Calculated properties

D019 WIr3, Ag-on-Ir substitution, substituted fraction x = 1/18 | r2SCAN meta-GGA | substitution energy: 2.34 eV
Ba6IrPt2 in R-3, Ca substituting for Ba, 1 in 24 | GGA-PBEsol | substitution energy: 0.04 eV